Computed values

aluminum phosphide (AlP) (P42/mnm)
functional: GW (G₀W₀@r²SCAN)
calculated bandgap: 2.9 eV
experimental value: AlP (phase not stated): band gap = 2.45 eV (approximate)

Nb18N19 (Pmm2)
functional: r2SCAN
E_f: -1.3 eV/atom

SrBiGe(OH)Se3 (C2/m)
functional: r²SCAN+rVV10
calculated offset of the lowest direct gap above the band gap E_g in a free-standing single layer: 0.19 eV
depth of the highest occupied state below the vacuum level in an isolated layer: 1.52 eV
vacuum level offset ΔE_vac between the two sides of an isolated layer: 0.00 eV
calculated band gap increase from bulk to freestanding monolayer: -0.23 eV
total magnetic moment per area of an isolated single layer: 0 μB per nm²

Au2SiS3 (Cc)
functional: r²SCAN+rVV10
E_f: -0.3 eV/atom

MgCdGe2N4 (Pc)
functional: DD-RSH-CAM with spin-orbit coupling
offset of the lowest direct gap above the band gap calculated with DD-RSH-CAM: 0.24 eV

Ca6RuO8 (Fm-3m)
functional: r2SCAN
V/N: 14 Å3/atom

ScZr2VN4 (I4/mmm), compare: mixture
functional: LDA
DFT-LDA atomic volume: 10.69 Å3/atom
formation energy in the local density approximation: -1.936 eV/atom
largest magnetic moment on any atom from DFT-LDA: 0.88 Bohr magnetons

MgSnP2 (I-42d)
functional: QSGW
calculated bandgap: 2.5 eV